First-principles data

When the (001) surface of triclinic ordered Ta0.5Nb0.5S3 (P-1, no. 2) (against: TiO2) is calculated with HSE06, with the vacuum from r2SCAN+rVV10, the HSE06 ionization potential is 5.25 eV and the electron affinity (EA) from the HSE06 hybrid functional is 4.23 eV.
We ran r2SCAN+DMFT at 600 K with a fixed double counting, paramagnetic on tetragonal Mn2Co4AlAs (I41/amd, no. 141) (double counting: fixed, kelvin: 600) and found that its calculated paramagnetic-phase band gap from dynamical mean-field theory is 0.0 eV, its largest long-lived local moment of the paramagnet along a single axis from dynamical mean-field theory is 3.34 μ_B and its largest single-axis instantaneous local moment from dynamical mean-field theory is 3.54 μ_B.
We ran DFT (r2SCAN) on orthorhombic MgRhTl (Pmma, no. 51) and found that its ΔHf is -0.2 eV per atom.
When the (001) surface of tetragonal ordered Ta0.5Nb0.5C (P4/nmm, no. 129) is calculated with DFT (r2SCAN), the r2SCAN energy change on adsorption of H2O without dissociation is -0.61 eV.
We ran hybrid DFT (HSE06) on tetragonal RbTlMgSnO4 (I-4, no. 82) and found that its ΔHf is -1.6 eV per atom.
We ran DFT (r2SCAN) on orthorhombic KCuSc2Se4 (Cmcm, no. 63) and found that its ρ_calc is 4.58 g/cm³, its energy above the convex hull of competing phases is 12 meV/atom and its atomization energy per atom is 4.44 eV per atom.
When the (001) surface of monoclinic Na2Zr7N10 (P21/m, no. 11) is calculated with DFT (r2SCAN), the E_vac − E_VBM is 1.5 eV.
When trigonal PbSb2O6 (P-31m, no. 162) is calculated with G₀W₀@r2SCAN (with r2SCAN's spin-orbit coupling added), the calculated G0W0+SOC direct band gap is 4.34 eV and the calculated G0W0+SOC direct–fundamental gap difference is 0.46 eV.
We ran hybrid DFT (HSE06) on tetragonal Pb15NiS32 (I4, no. 79) and found that its average volume per atom is 24 A^3/atom.
When orthorhombic SrPdO3 (Pnma, no. 62) is calculated with r2SCAN+rVV10, the average volume per atom is 12 A^3/atom.
When the (0001) surface of rhombohedral TiV2C2 (R-3m, no. 166) is calculated with DFT-LDA, the electron work function is 4.8 eV.
When tetragonal BaLa2AlO4N (I4/mcm, no. 140) is calculated with DD-r2SCANH with spin-orbit coupling, the calculated bandgap energy is 3.2 eV.
We ran DFT (r2SCAN) on tetragonal CuAl2VN4 (I-42m, no. 121) and found that its ΔHf is -1.0 eV per atom.
When tetragonal WFeAl4 (P4/mmm, no. 123) is calculated with DFT (r2SCAN), the ΔHf is -0.1 eV per atom.
We ran DFT (r2SCAN) on the (10-1) surface of triclinic Sb2O(SO4)(TeO3) (P-1, no. 2) and found that its γ_surf is 0.4 J/m2.
We ran DFT (r2SCAN) on the (11-21) surface of hexagonal Nb2Co3Ge (P63/mmc, no. 194) and found that its γ_surf is 2.5 J/m2.